Crystal; Symmetry; Theory; Cell volume per atom [Å³/atom]
Pd-Au-Zn compound Pd4AuZn5; P4/mmm; PET-OMat-S (machine-learned potential); 14.8